{"compound": "amorphous SiO2 with 4.1×10¹⁴ OH/cm²", "system": "Mo(CO)6 adsorbed on a full inhibitor layer of butyl(dimethylamino)dimethylsilane (bound by SiMe2(nBu)(NMe2) + H* → SiC6H15* + C2H7N; 2.1 per nm²), in-plane cell area 1.45 nm²", "method": "r²SCAN+rVV10", "remark": "not checked against measurements; one patch of a glass that a learned potential made; the slab has a lower form", "non-dissociative adsorption energy (negative if bound) [eV]": -0.46}
{"compound": "amorphous Si3N4 with 4.3 NH2 and 4.3 NH per nm²", "system": "(dimethylamino)dimethyl(3,3,3-trifluoropropyl)silane adsorbed, 1.16 nm² cell", "method": "rev-vdW-DF2//r²SCAN+rVV10", "remark": "not checked against measurements; one patch of a glass that a learned potential made; the slab has a lower form", "non-dissociative adsorption energy (negative if bound) [eV]": -0.76}
{"compound": "clean ruthenium (0001) surface", "system": "HfCl4 adsorbed on a full inhibitor layer of 1,3-dimethylimidazol-2-ylidene (bound by IMe → C5H7N2* + ½ H2; 3.8 per nm²), in-plane cell area 1.57 nm²", "method": "optB88-vdW//r²SCAN+rVV10", "remark": "not checked against measurements", "non-dissociative adsorption energy (negative if bound) [eV]": -0.63}
{"compound": "amorphous Al2O3 with 7.2 F per nm²", "system": "HfCl4 adsorbed, 1.11 nm² cell", "method": "HSE06-D3(BJ)//r²SCAN+rVV10", "remark": "not checked against measurements; includes a rearrangement of the surface; one patch of a glass that a learned potential made; the slab has a lower form", "non-dissociative adsorption energy (negative if bound) [eV]": -1.68}
{"compound": "bare W(110)", "system": "H2O adsorbed on a full inhibitor layer of hexanethiol (bound by HexSH → C6H13S* + ½ H2; 6.1 per nm²), 1.48 nm² cell", "method": "rev-vdW-DF2//r²SCAN+rVV10", "remark": "r2SCAN+rVV10 missed its lab check on layers' densities and losses; includes a rearrangement of the surface; the reference surface relaxed to a lower form", "non-dissociative adsorption energy (negative if bound) [eV]": -0.07}